First-principles data

## Mg4B6O13 (space group I-43m), face: (1 1 0), atoms: as cut
a search for surface states (r2SCAN) results
calculated gap at the face: 0.00 eV